DFT results

At the rev-vdW-DF2 level, Mo((CH3)3CN) adsorbed on Mo/Si-terminated tetragonal MoSi2(110) shows a minimum adsorbate–surface Mo–Si distance of 2.35 angstrom, a minimum Mo-Mo bond length between adsorbate and surface of 2.85 angstrom, a minimum adsorbate–surface N–Mo distance of 2.02 angstrom, an intra-adsorbate Mo–C bond length of 2.69 angstrom, a longest C-C bond length in the adsorbate of 1.54 angstrom and an intra-adsorbate Mo–N bond length of 1.91 angstrom.